First-principles data

r²SCAN+rVV10 predicts that MeSH adsorbed on hydroxylated anatase TiO2(001), with 4.7 terminal OH per nm² (coverage 0.78 per nm², intact) (remark: the real surface's reconstruction is left out) has a d_min(S_ads-Ti_surf) of 2.71 Å, a maximum adsorption-induced S–C bond length change of -0.004 Å, a maximum adsorption-induced S–H bond length change of 0.003 Å and a maximum adsorption-induced C–H bond length change of 0.000 Å.
vdW-DF2 predicts that BuSH adsorbed on TiN(111), with a full layer of O in the places of the next N (coverage 1.08 per nm², intact) (remark: the slab relaxes otherwise than in r2SCAN+rVV10; an idealized termination) has a d_min(S_ads-Ti_surf) of 2.58 Å.